Calculated properties

According to PBE+U, BaSrCoF6 [#41] has a volume of 17 Å^3/atom.
At the WC level, Ca2ZrHfO6 [#160] shows a hole eff. mass (directional harmonic avg.) of 1.513 m0.